DFT results

Task: estimate the PBEsol ΔSCF on r2SCAN+rVV10 geometries result for an N atom (bonded to O and Co) of intact adsorbed Co(CO)3(NO) on hydroxylated monoclinic HfO2(-111), with 2.3 terminal OH and 2.3 bridging OH per nm² (coverage 0.76 per nm²) (remark: not checked against measurements; a bond of the surface opens).
Answer: binding-energy shift ΔE_b of the N 1s photoemission peak, taking N attached to both O and Co in gas-phase Co(CO)3(NO) as zero -2.93 eV

Q: What does HSE06 ΔSCF on r2SCAN+rVV10 geometries give for an N atom (in C2H6GaN; bonded to 2 C and Ga; accepting an H bond from O) of the adsorbed product of the step O-Ga(NMe2)2* + H → O-Ga(NMe2)* + HNMe2 (earlier: Ga(NMe2)3 monomer binds at O-H and loses NMe2 as HNMe2) on (101) surface of α-cristobalite SiO2 with a single-silanol density of 4.9 nm⁻² (coverage 0.61 per nm²) (remark: not checked against measurements; the product may have lower forms)?
A: The core-level N 1s binding-energy shift (relative to N bonded to 2 C and Ga in gaseous Ga(NMe2)3) is 0.48 eV.

Q: What does r2SCAN ΔSCF give for a Cd–Ga defect pair (Cd_Ga–Ga_i) in hexagonal gallium(III) nitride (charge 0, atom: N with 3 Ga at 1.90 Å and 1 Cd at 2.12 Å, 2.1 Å from the defect) (remark: such values missed their lab check)?
A: The N 1s XPS chemical shift relative to the defect-free host is -0.52 eV, the N 1s BE shift due to initial-state effects, relative to the perfect lattice is -0.48 eV and the core-hole screening component of the nitrogen 1s XPS chemical shift vs. the defect-free crystal is -0.04 eV.